Within HSE06 on r2SCAN geometries, the recoil ejection of Si from the surface of Si(100)-(2×1) where each dimer bears one OH on one atom and one H on the other, the OH all on the same side of the row (Si launched straight out along the surface normal, 4×Si-Si bonds, 3.26 Å under the highest atom, A = 1.18 nm², T = 0 K) (remark: the same calculation in r2SCAN missed its lab check on differences between elements' cohesive energies) is found to have an unrelaxed binding energy of Si (cost of removal as a neutral atom, all atoms fixed) of 9.18 eV.
Within r2SCAN meta-GGA, the recoil ejection of In from the surface of uncovered In0.5Ga0.5As(110) substrate (kick 50° from the outward normal at a random open azimuth to the In atom with 3 In-As bonds to the surface, 0.71 Å below the highest atom, 1.46 nm² cell at 0 K) (remark: not checked against measurements) is found to have an unrelaxed binding energy of In (cost of removal as a neutral atom, all atoms fixed) of 5.33 eV.
Within HSE06 on r2SCAN geometries, the recoil ejection of O from the surface of fluorinated α-Al2O3(0001), with 15.3 bridging F per nm², then modified (O replaced by 2 F: 0.7 per nm²) (kick along the outward normal to the O atom, which has 3 O-Al bonds to the surface and lies 4.54 Å below the highest atom, 1.37 nm² cell at 0 K) (remark: not checked against measurements) is found to have an unrelaxed binding energy of O (cost of removal as a neutral atom, all atoms fixed) of 9.80 eV.
The recoil ejection of O from the surface of aminated monoclinic HfO2(001) with 3.8 bridging NH2 and 3.8 bridging OH per nm² (momentum imparted along the outward normal to O lying 2.63 Å below the uppermost atom and held to the surface by 3 O-Hf bonds, 1.06 nm² surface cell at 0 K) was studied in r2SCAN+rVV10 on r2SCAN geometries (remark: not checked against measurements), where its unrelaxed binding energy of O (cost of removal as a neutral atom, all atoms fixed) equals 9.99 eV.
Within PBEsol on r2SCAN geometries, the recoil ejection of F from the surface of a-InGaZnO4 dosed with 6.0 HF per nm², starting from the bare surface (kick along the outward normal to F, 1 F-Zn and 1 F-In bonds to the surface, 0.38 Å below the highest atom, 1.16 nm² cell at 0 K) (remark: not checked against measurements; a learned potential made the glass) is found to have an unrelaxed binding energy of F (cost of removal as a neutral atom, all atoms fixed) of 5.74 eV.
The recoil ejection of Cl from the surface of pristine Al(111) after an uptake of 1.2 Cl atoms nm⁻² (topmost Cl, bonded to 1 surface Al atom, initial velocity along the outward normal, 0.83 nm² supercell, T = 0 K) was studied in RPBE on r2SCAN geometries (remark: the same calculation in r2SCAN missed its lab check on differences between elements' cohesive energies), where its unrelaxed binding energy of Cl (cost of removal as a neutral atom, all atoms fixed) equals 3.29 eV.
Within HSE06 on r2SCAN geometries, the recoil ejection of O from the surface of bare monoclinic ZrO2(-111) (kick 50° from the outward normal at a random open azimuth to the O atom, which has 2 O-Zr bonds to the surface and is outermost, 1.33 nm² cell at 0 K) (remark: not checked against measurements) is found to have an unrelaxed binding energy of O (cost of removal as a neutral atom, all atoms fixed) of 9.18 eV.
Within HSE06 on r2SCAN geometries, the recoil ejection of Cl from the surface of rearranged amorphous Si3N4 with NH2 and NH, then modified by adding 3.4 HCl per nm² (kick along the outward normal to the Cl atom, which has no covalent bonds to the surface and lies 1.36 Å below the highest atom, 1.16 nm² cell at 0 K) (remark: not checked against measurements; it's an ion on the surface but leaves neutral, so this includes moving an electron; a learned potential made the glass) is found to have an unrelaxed binding energy of Cl (cost of removal as a neutral atom, all atoms fixed) of 5.26 eV.
The recoil ejection of TiO from the surface of O-substituted TiN(100) (11.2 O per nm² on N sites), initially bare (TiO kicked as a unit along the outward surface normal, shared ligands included, bound by 4 Ti-O and 3 O-Ti bonds, Ti 0.88 Å below the topmost atom, 0.71 nm² supercell, T = 0 K) was studied in r2SCAN meta-GGA (remark: not checked against measurements), where its frozen-geometry removal energy E_rem of neutral TiO equals 8.93 eV.
The recoil ejection of C from the surface of graphite(0001) slab (outward kick perpendicular to the surface on the top-layer C that is the highest atom, 3 C-C surface bonds, 1.30 nm² supercell at 0 K) was studied in r2SCAN meta-GGA (remark: this method missed its lab check on differences between elements' cohesive energies), where its unrelaxed binding energy of C (cost of removal as a neutral atom, all atoms fixed) equals 16.14 eV.
The recoil ejection of MoH from the surface of pristine Mo(110) after an uptake of 1.2 H atoms nm⁻² (kick along the outward normal to the group MoH as a whole with ligands that it shared with its neighbours, which has 10 Mo-Mo and 2 H-Mo bonds to the surface and whose Mo lies 1.11 Å below the highest atom, 0.84 nm² cell at 0 K) was studied in r2SCAN meta-GGA (remark: this method missed its lab check on differences between elements' cohesive energies), where its frozen-geometry removal energy E_rem of neutral MoH equals 8.49 eV.
Within r2SCAN meta-GGA, the recoil ejection of MgF4 from the surface of initially bare MgO(100) surface with O replaced by 2 F (11.4 per nm²) (MgF4 kicked as a unit along the outward surface normal, shared ligands included, bound by 1 Mg-F and 7 F-Mg bonds, Mg 0.45 Å below the topmost atom, 1.41 nm² supercell, T = 0 K) (remark: not checked against measurements) is found to have a frozen-geometry removal energy E_rem of neutral MgF4 of 18.55 eV.